First-principles data

When gaseous BOF2⁺ (triplet, cation of: difluorooxoboron) is calculated with ωB97X-D3(BJ), the Hirshfeld charge q(B) is 0.60 e, the Hirshfeld charge q(O) is 0.43 e, the Hirshfeld net atomic charge on each fluorine is -0.02 e, the net Hirshfeld spin population at the B site is 0.05, the net Hirshfeld spin population at the O site is 1.90 and the Hirshfeld spin on each F is 0.03.
When gaseous BCl2(OH2)⁻ (singlet, in loosely held pieces, anion of: aquadichloroboron) is calculated with ωB97X-D3(BJ), the Hirshfeld charge q(B) is -0.19 e, the least positive chlorine partial atomic charge (Hirshfeld) is -0.29 e and the most positive chlorine Hirshfeld atomic charge is -0.28 e.
When gaseous B(vinyl)3⁺ (doublet, cation of: trivinylborane) is calculated with ωB97X-D3(BJ), the Hirshfeld charge q(B) is 0.23 e, the least positive Hirshfeld charge on one vinyl ligand is 0.14 e, the most positive Hirshfeld charge on one vinyl ligand is 0.32 e, the net Hirshfeld spin population at the B site is 0.05, the lowest Hirshfeld spin population on one vinyl ligand is 0.00 and the highest Hirshfeld spin population on one vinyl ligand is 0.48.
We ran ωB97X-D3(BJ) on gaseous BMe2(OSiMe3) (name: dimethyl(trimethylsiloxy)borane) and found that its Hirshfeld charge q(B) is 0.24 e, its net charge on each methyl ligand from Hirshfeld population analysis is -0.07 e and its Hirshfeld charge on the trimethylsiloxo ligand is -0.10 e.
When gaseous B(OiPr)2⁻ (singlet, anion of: diisopropoxoboron) is calculated with ωB97X-D3(BJ), the Hirshfeld charge q(B) is -0.28 e and the Hirshfeld charge on each isopropoxo ligand is -0.36 e.
When gaseous BMe(OEt) (name: ethoxo(methyl)boron) is calculated with ωB97X-D3(BJ), the Hirshfeld charge q(B) is 0.11 e, the net Hirshfeld charge on the Me ligand is -0.05 e, the Hirshfeld charge on the ethoxy ligand is -0.06 e, the net Hirshfeld spin population at the B site is 0.74, the net Hirshfeld spin population (α − β) on Me is 0.12 and the sum of Hirshfeld atomic spin populations over the ethoxide ligand is 0.14.
We ran ωB97X-D3(BJ) on gaseous BI⁻ (doublet, anion of: boron monoiodide) and found that its Hirshfeld charge q(B) is -0.53 e, its Hirshfeld charge q(I) is -0.47 e, its net Hirshfeld spin population at the B site is 0.87 and its net Hirshfeld spin population at the I site is 0.13.
When gaseous BCl(OH) (name: chloro(hydroxo)boron) is calculated with ωB97X-D3(BJ), the Hirshfeld charge q(B) is 0.12 e, the Hirshfeld charge q(Cl) is -0.08 e, the Hirshfeld charge on the OH ligand is -0.05 e, the net Hirshfeld spin population at the B site is 0.76, the net Hirshfeld spin population at the Cl site is 0.14 and the Hirshfeld spin population of the OH ligand is 0.11.
When gaseous B(allyl)Me2 (name: (allyl)dimethylborane) is calculated with ωB97X-D3(BJ), the Hirshfeld charge q(B) is 0.20 e, the Hirshfeld charge of the allyl group is -0.08 e and the net charge on each methyl ligand from Hirshfeld population analysis is -0.06 e.
We ran ωB97X-D3(BJ) on gaseous BCl(OH)⁺ (singlet, cation of: chloro(hydroxo)boron) and found that its Hirshfeld charge q(B) is 0.55 e, its Hirshfeld charge q(Cl) is 0.26 e and its Hirshfeld charge on the OH ligand is 0.19 e.
When gaseous BI2⁺ (singlet, cation of: boron diiodide) is calculated with ωB97X-D3(BJ), the Hirshfeld charge q(B) is 0.20 e and the Hirshfeld net atomic charge on each iodine is 0.40 e.